Task: estimate the GGA-PBEsol result for neutral antisite strontium on the ruthenium sublattice in double perovskite Sr2GdRuO6 (40-atom cell) (remark: not the ground state).
Answer: mean radial displacement of the defect's first coordination shell (positive outward) 0.335 Å and maximum host-atom displacement Δr_max 0.611 Å

Q: What does r²SCAN give for IrSbP [P21/c]?
A: The smallest interatomic separation is 2.356 Å.

Task: estimate the HSE06@PBE result for the (110) surface of antifluorite Li2S [Fm-3m] (4.0 Å film).
Answer: theoretical E_g^dir 4.334 eV

Q: What does GGA-PBEsol give for a neutral hafnium vacancy (next to 4 C and 2 N) in HfZrCN [P4mm] (48-atom cell)?
A: The DOS within ~0.4 eV of E_F is 0.238 states/eV per atom.

Task: estimate the HSE result for a neutral tin vacancy (site 2 of 2) in Pb5Sn3Te8 [Cmmm] (32-atom cell, from the pure elements) (remark: doubtful: it includes the strain energy of another functional's geometry).
Answer: energy of formation 1.47 eV

Task: estimate the HSE result for an oxygen dopant on a bromine site in rock-salt rubidium bromide (1 in 16).
Answer: total magnetization of the cell 1 Bohr magnetons and max. atomic spin moment m_s 0.743 Bohr magnetons

Q: What does PBEsol+D3(BJ) give for BaCu2P2 [P4/nmm]?
A: The DOS within ~0.2 eV of E_F is 0.388 states/eV per atom.

Task: estimate the GGA-PBEsol result for MgHf12Al3 [P4/mmm].
Answer: DOS within ~0.4 eV of E_F 0.782 states/eV per atom

Task: estimate the HSE result for Cu3Au-type Pt3In.
Answer: DOS within ~0.2 eV of E_F 0.611 states/eV per atom and average v_F 4.856 10⁵ m/s

Task: estimate the LDA result for an arsenic dopant on a sulfur site (site 2 of 4) in wurtz-kesterite Ag2ZnSiS4 (1 in 16).
Answer: total magnetization of the cell 1 Bohr magnetons and max. atomic spin moment m_s 0.481 Bohr magnetons

Task: estimate the HISS result for a (110) slab of ordered Sr0.8Ca0.2O [I4/m] (11.3 Å film).
Answer: theoretical band gap 3.86 eV

Task: estimate the GGA-PBEsol result for a (10-10) slab of Pt2PdSn6 [P-3m1] (15.7 Å film).
Answer: surface formation energy 0.88 J/m²

Task: estimate the HSE result for a vanadium dopant on a silicon site in AgCuCdSiTe4 [I-4] (1 in 5) (remark: doubtful).
Answer: theoretical largest energy gap near the Fermi level 0.981 eV

Q: What does GGA-PBEsol give for HfNi2As2 [P-3m1]?
A: The lowest zone-center optical phonon frequency (negative if imaginary) is 88.88 cm⁻¹.

Task: estimate the r²SCAN result for a neutral tin vacancy in Zr6RuSn2 [P-62m] (27-atom cell).
Answer: mean radial displacement of the defect's first coordination shell (positive outward) -0.096 Å and maximum host-atom displacement Δr_max 0.178 Å

Q: What does HSE give for Bi3SbV4O16 [P2]?
A: The ρ is 6.231 g/cm³, the average distance from each atom to its closest neighbor is 1.801 Å, the lattice constant a is 5.011 Å, the b-axis length is 12.04 Å, the lattice parameter c is 5.336 Å and the conventional unit-cell parameter β is 90.26 deg.